[r²SCAN] rhombohedral ZnTi(SO4)3 (space group R3c): Zn phonon band center = 161 cm⁻¹, Ti phonon band center = 325 cm⁻¹, S phonon band center = 686 cm⁻¹, O phonon band center = 509 cm⁻¹
[r²SCAN] tetragonal Cd2TeSe (space group I-42d): temperature derivative of the conduction band minimum energy at 300 K without thermal expansion = -0.12 meV/K, CBM ZPR (fixed lattice) = -16 meV, phonon-induced CBM shift at T = 300 K in a fixed cell = -46 meV
[HSE06] SmOCl (space group P4/nmm), holes: Seebeck coefficient at 300 K and a carrier concentration of 1e+18 cm⁻³ = 702 uV/K, Seebeck coefficient at 300 K and a carrier concentration of 1e+19 cm⁻³ = 504 uV/K, Seebeck coefficient at 300 K and a carrier concentration of 1e+20 cm⁻³ = 311 uV/K, Seebeck coefficient at 300 K and a carrier concentration of 1e+21 cm⁻³ = 146 uV/K
[HSE06 + SOC] trigonal LiCaGaF6 (space group P-31c), electron carriers: Seebeck coefficient at 300 K and a carrier concentration of 1e+18 cm⁻³ = -427 uV/K, Seebeck coefficient at 300 K and a carrier concentration of 1e+19 cm⁻³ = -233 uV/K, Seebeck coefficient at 300 K and a carrier concentration of 1e+20 cm⁻³ = -77 uV/K
[r2SCAN+U] monoclinic Mg2MnNb2O8 (space group C2/c), at 300 K: lattice contribution to the thermal conductivity = 4.8 W/mK, isotopically pure lattice thermal conductivity = 4.8 W/mK, phonon thermal conductivity for a grain size of 100 nm = 3.6 W/mK, lattice thermal diffusivity (D_lat) = 1.8 mm²/s, volumetric specific heat at constant volume = 2.73 MJ/(m³ K), heat-capacity-weighted anharmonic linewidth (% of frequency) = 1.8
[r²SCAN] trigonal ZnHfN2 (space group P3m1): Zn phonon band center = 166 cm⁻¹, Hf phonon band center = 147 cm⁻¹, N phonon band center = 515 cm⁻¹
[r2SCAN + SOC] rhombohedral Li7TaO6 (space group R3), hole carriers: Seebeck coefficient at 900 K and a carrier concentration of 1e+18 cm⁻³ = 848 uV/K, Seebeck coefficient at 900 K and a carrier concentration of 1e+19 cm⁻³ = 650 uV/K, Seebeck coefficient at 900 K and a carrier concentration of 1e+20 cm⁻³ = 453 uV/K, Seebeck coefficient at 900 K and a carrier concentration of 1e+21 cm⁻³ = 263 uV/K
[PBEsol + SOC] SnNbS2 (space group P63/mmc): electrical resistivity at 300 K = 29 uOhm cm
[r²SCAN] rhombohedral ZnIn4P4S (space group R3m): ordinary index of refraction no (E ⊥ c) = 2.961, refractive index for light polarized along the c axis = 2.924
[r²SCAN] TiFe (space group Pm-3m): electrical resistivity at 300 K = 7 uOhm cm; vs experiment: resistivity 16.7 μΩ cm (CsCl type, 298 K, residual resistivity ratio 8)
[r²SCAN] luzonite Cu3AsS4, at 300 K: force from third-order IFCs as % of that from second-order IFCs at classical thermal displacements = 24, Γ_4ph as a percentage of Γ_total for heat-carrying phonons = 13, off-diagonal contribution to lattice thermal conductivity in percent = 4
[r²SCAN] Bi2OS2 (space group Cmc21): ε∞ = 9.94, ε_ionic = 55.1, refractive index = 3.15, birefringence magnitude = 0.443, normal-incidence reflectance below the band gap = 0.269, electronic polarisability = 20.3 Å³ per formula unit
[r2SCAN + SOC] cubic In7GeIrO8 (space group F-43m) (remark: The undoped crystal's own electrons and holes change the coefficient by 10 μV/K or more up to 10¹⁸ per cm³ at 600 K and up to 10²⁰ at 900 K, and the second set's often at heavier doping and lower temperature too. Those values, of which some even have their sign reversed, hang on the gap, and on giving electrons and holes the same relaxation time. r2SCAN usually makes a gap too narrow. HSE06 gives these bands a gap of 1.29 eV; The holes are so heavy that they may hop rather than move in bands, which the calculation assumes): S_undoped(600 K) = -498 uV/K, S_undoped(900 K) = -329 uV/K
[r2SCAN + SOC] rutile PtO2 (remark: The undoped crystal's own electrons and holes change the coefficient by 10 μV/K or more up to 10²¹ per cm³ at 300 K, up to 10²¹ at 600 K and up to 10²¹ at 900 K, and the second set's often at heavier doping and lower temperature too. Those values, of which some even have their sign reversed, hang on the overlap, and on giving electrons and holes the same relaxation time. r2SCAN can close a real gap. HSE06 gives these bands a gap of 0.74 eV): intrinsic σ/τ at 300 K = 47 ×10¹⁸ per Ω m s, intrinsic σ/τ at 600 K = 53 ×10¹⁸ per Ω m s, intrinsic σ/τ at 900 K = 66 ×10¹⁸ per Ω m s
[r2SCAN+U] Y2MoO5 (space group Pnma), at 600 K: median MFP of heat-carrying phonons = 19 nm, v_median of heat-carrying phonons = 3.8 km s⁻¹, κ-weighted median phonon relaxation time = 5.0 ps
[HSE06 + SOC] tetragonal GaOF (space group P41212), electron carriers: Seebeck coefficient at 300 K and a carrier concentration of 1e+18 cm⁻³ = -368 uV/K, Seebeck coefficient at 300 K and a carrier concentration of 1e+19 cm⁻³ = -181 uV/K, Seebeck coefficient at 300 K and a carrier concentration of 1e+20 cm⁻³ = -53 uV/K